Computed values

DD-RSH-CAM run on wurtzite aluminium nitride, S_N center finished: minimum S–Al interatomic distance in charge state +1 = 2.21 Å, off-center displacement of S (charge state +1) = 0.05 Å, minimum S–Al interatomic distance in charge state 0 = 2.21 Å, off-center displacement of S (charge state 0) = 0.10 Å
DFT-r2SCAN run on cubic yttrium(III) oxide [Ia-3], N_O center, charge state -1, C1 symmetry finished: mean N–Y distance (defect N to 4 Y neighbours) = 2.238 Å, net integrated spin magnetization = 0 μ_B
DFT-HSE06 run on freestanding 1T-HfS2 monolayer with one K adatom (remark: depends on the cell's size; not checked against measurements) finished: binding energy of the free neutral atom to the sheet (positive if bound) = 2.45 eV
DFT-HSE06 run on an N dangling bond (backed by three Ga) near the interface of SiO2 on the polar faces of GaN, 1.0 Å into the GaN from interface 2, the N face, (000-1), of GaN against SiO2, total charge 0, reaction: among the atoms of N-H + H′2, a step that breaks H-H and forms N-H and Si-H (remark: one path at one site in one model; a more direct path may be much lower; not checked against measurements) finished: forward reaction barrier = 0.84 eV, back-reaction barrier, Eb,rev = 0.83 eV
B2GP-PLYP-D3(BJ)//ωB97X-D3(BJ) run on reaction WCl5(SH)(g) + e⁻ → WCl5(g) + SH⁺(g) + 2e⁻ (remark: not checked against measurements) finished: thermochemical reaction threshold ΔE(0 K) = 11.95 eV
B3LYP-D4/C-PCM run on first transition state in the aqueous cleavage of the Hf-O bond of Hf(OH)3-OSi(OH)3 (a cluster model of a silicate of Hf) by HCl, 3 further explicit waters, etchant at 1 mol/L, its parts already together, a path on which the metal first binds the new group; at this point: Hf-Cl forms finished: hafnium–oxygen separation along the bond to the leaving group = 2.011 Å, absolute value of the imaginary frequency = 80 cm⁻¹, forming Hf–Cl bond distance = 3.450 Å, forming bond–leaving group bond angle = 74 °
DFT-r2SCAN run on amorphous In-Ga-Zn-O (In:Ga:Zn = 4:1:1), In atom (bonded to 5 O; 3.50 Å from the defect) at interstitial H (charge -1; as a hydroxyl; nearest metals In at 2.5 Å, Zn at 2.6 Å, In at 2.7 Å, In at 2.7 Å and In at 3.0 Å) (remark: such values missed their lab check, which had only other elements; a learned potential made the glass; it may ionize in a larger cell; metals trap two of the electrons, and in HSE06 such forms are almost never as stable as charge +1) finished: ¹¹⁵In quadrupole coupling C_Q (eQV_zz/h) = 249 MHz, quadrupole asymmetry parameter η = 0.40
scalar-relativistic ωB97M-V run on single gas-phase pair of neutral Rh and Re atoms, lowest state found, head-on (180° c.m. scattering), c.m. energies (remark: not checked against measurements) finished: classical turning point at 300 eV = 0.951 Å, classical turning point at 1000 eV = 0.725 Å, classical turning point at 3000 eV = 0.533 Å